Computed values

Q: What does LDA give for Co5Pd2 (C2/m, #12) (remark: doubtful: it includes the strain energy of another functional's geometry)?
A: The ΔHf is 0.12 eV/atom.

Experimentally, AlAs (F-43m) has a formation enthalpy of -27.8 kcal/mol (298 K).
Task: estimate the TPSS result for zinc-blende AlAs.
Answer: ΔHf -0.49 eV/atom

Task: estimate the optB86b-vdW result for YRuSi (P4/nmm) (remark: doubtful: it includes the strain energy of another functional's geometry).
Answer: ΔHf -0.82 eV/atom

Q: What does OFR2 give for MgZnSe2 (I-42d, #122) (remark: doubtful: it includes the strain energy of another functional's geometry)?
A: The ΔHf is -1.02 eV/atom.